[r2SCAN] a-InGaZnO (In:Ga:Zn = 1:3:6), O atom (bonded to 1 Ga and 3 Zn; 3.28 Å from the defect) at an O vacancy holding one H (charge +1; as H on metal; the missing O was bonded to 1 Ga and 3 Zn; nearest metals Zn at 1.7 Å, Zn at 1.9 Å, Zn at 2.2 Å, Ga at 2.9 Å and Zn at 2.9 Å) (remark: not checked against measurements; a learned potential made the glass; without the cell's charged background, about 0.2 eV higher per unit of positive charge; with the core hole its sign may differ): initial-state O 1s binding-energy shift (relative to its element's mean in the defect-free film) = 0.16 eV, initial-state O 1s binding-energy shift (relative to the same atom without the defect) = 0.14 eV
[LC-ωPBE-D3(BJ)/SMD//B3LYP-D4] F⁻-assisted Ge–Si bond oxidation by H₂O₂ in water for the GeH₂(SiH₃)-SiH₃ cluster model of SiGe, 3 further explicit waters, etchant at 1 mol/L, its parts already together, multistep oxidation (remark: this method missed its lab check): Gibbs energy of the fourth transition state relative to the separated reactants (Ge-O forms, O-O breaks and H transfer, 25 °C) = 136.4 kJ/mol, Gibbs energy of the product complex relative to the separated reactants (25 °C) = -384.1 kJ/mol
[r²SCAN+rVV10] Ce-doped polar orthorhombic ZrO₂ (Pca2₁) with Ce on 6.25% of cation sites, (111) film at -3% biaxial strain, one quasi-random Zr30Ce2O64 cell, uniform polarization reversal with the polar and spacer layers swapping roles: mean travel of the anions relative to the cations = 0.575 Å, effective charge of an anion over its travel = -1.97 e
[ωB97M-V//ωB97X-D3(BJ)] gas-phase dissociative ionization e⁻ + Nb(NtBu)(OH) → Nb(NtBu) + OH⁺ + 2 e⁻ (remark: not checked against measurements; a ground state's spin is unsure): thermochemical threshold energy at 0 K = 17.85 eV
[B3LYP-D4/C-PCM] second intermediate in the aqueous cleavage of the Si-O bond of Si(CH=CH2)(OH)2-OSiH3 (a cluster model of a low-k film or a silane's monolayer) by HF with H3O⁺, 3 further explicit waters, etchant at 1 mol/L, its parts already together, associative path; at this point: adduct: Si-O distance (bond to the leaving group) = 1.936 Å, Si-F distance (new bond) = 1.699 Å, angle between the new bond and the bond to the leaving group = 174 degrees
[HISS] O vacancy with 2 Al substituting for 2 neighboring Hf near the a-HfO₂/a-InGa₃Zn₂O₈ interface, 0.2 Å into the amorphous HfO2 from interface 1 (remark: one site in one model; includes a wider rearrangement of the stack; a lower structure may be missing; a nearby site is lower; a lower state of another sort isn't counted; a hybrid's energy for a metal is a doubtful reference; not checked against measurements): passivation reaction energy (negative if exothermic) exchanging atoms with fcc Al and hcp Hf (Fermi level at mid-gap of amorphous InGa3Zn2O8) = 7.64 eV
[rev-vdW-DF2] CH₃C(CH₂)N* + O* -> CH₃C(CH)N* + OH* on Mo (321): C-H distance in the transition state (breaking bond) = 1.49 Å, H-O distance in the transition state (forming bond) = 1.26 Å, magnitude of the transition state's imaginary frequency (rigid slab) = 1498 cm-1, net Bader charge on the adsorbate in the transition state = -2.01 e, zero-point correction to the forward barrier = -0.11 eV
[rev-vdW-DF2] transition-state structure for N diffusing into ZrSi₂(021) (Si termination), axes c < a < b, 1.6 N atoms/nm², between its most stable site on the surface and that up to 2.58 Å deep: vibrational frequency of N in the fixed host (lower of two modes across the path) = 372 cm⁻¹, vibrational frequency of N in the fixed host (higher of two modes across the path) = 586 cm⁻¹
[r²SCAN+rVV10 with HSE06 band edges] α-germanium monoselenide (Pnma, orthorhombic), Sn replacing Ge, in the growth that favours it most, with chemical potentials relative to the elements of -0.51 eV for Sn and 0 eV for Ge (remark: not checked against measurements): formation energy with Fermi level at valence band top (charge 0) = 0.03 eV, formation energy with Fermi level in mid gap = 0.03 eV
[HSE06-D3(BJ)//r²SCAN+rVV10 with a ωB97M-V cluster correction] surface product of WF₆ + N-H* → N-WF₅* + HF on a-Si₃N₄ with 4.3 NH₂ and 4.3 NH sites per square nanometer, reaction WF5* + H2 → WHF4* + HF, 1.16 nm² cell (remark: not checked against measurements; its edge-sharing tetrahedra may be unusually reactive; one patch of a glass that a learned potential made; the precursor's own reaction is doubtful; the products lie above the transition state; the slab has a lower form): transition-state energy (relative to the separated reactants) = 1.05 eV
[HSE06] HgPd (P2₁3, cubic), r2SCAN structure: product ρλ of resistivity and mean free path (constant mean free path) = 13.1 ×10⁻¹⁶ Ω m²
[harmonic transition-state theory on r²SCAN+rVV10//rev-vdW-DF2] elementary step C₂H₂_ad → 2 CH_ad on Ir(111) with a C precoverage of 3.9 × 10¹⁴ atoms/cm², 1.03 nm² cell (remark: the same calculation in rev-vdW-DF2 missed its lab check on clean surfaces' barriers; the search may have missed a lower arrangement of the layer; the barrier may be far too high, as the top wasn't joined to the reactant; any barrier to entering the layer is left out; no saddle, as the path falls straight to the products): log10 of the reaction probability per collision from the gas (300 °C, if the layer doesn't block it) = 0.0